{"compound": "KAtCl4", "space_group": "I4/mcm", "method": "r²SCAN+SOC", "energy separation of the spin-split valence bands [meV]": 0.00, "linear-in-k valence-band spin-splitting parameter [eV Å]": 0.00, "magnitude of the conduction-band spin splitting [meV]": 0.00, "spin-splitting coefficient α_CB [eV Å]": 0.00}
{"compound": "Na4OAt2", "space_group": "I4/mmm", "method": "r²SCAN+rVV10", "density-of-states mass of conduction electrons [m₀]": 0.23, "N_C (300 K) [cm⁻³]": 2.7e+18, "energy offset of the second conduction band from the first [eV]": 1.85, "hole effective mass [m₀]": 5.3, "hole density-of-states effective mass [m₀]": 7.2, "valence-band effective DOS at 300 K [cm⁻³]": 4.9e+20}